SiGe9 (space group I-4m2), -1.6% uniaxial strain along [110] by r2SCAN+rVV10 => theoretical smallest direct gap 0.578 eV